Computed values

YIrAl4Si2 (P4/mmm); r2SCAN+SOC; enthalpy of formation -0.61 eV/atom